Calculated properties

Compound  Symmetry  System  Theory  Remark  Result
WMo3Se8  Pmm2  neutral Se vacancy (site 4 of 4), 24-atom cell, from the pure elements  PBE+D3(BJ)  -  E_f 3.2 eV
C2 Si1 Sn1  P3m1  neutral C monovacancy (V_C) (site 1 of 6), 36-atom supercell  PBEsol  doubtful: the moment doesn't fit the electron count, so bands are partly filled on this k-mesh  calculated maximum bandgap in the neighbourhood of the Fermi energy 0.263 eV; calculated ε(lowest unoccupied) − ε(highest occupied) 0.000 eV